Computed values

gas-phase reaction cyclo[CH2CH2CH2CH2CH2] → cyclo[CH2CH2CH2CHCH] + H2 by PBE0-D3(BJ) (remark: not checked against measurements) -> reaction enthalpy at 298 K 125.6 kJ mol⁻¹, reaction entropy at 298 K and 1 bar 135 J/(mol K)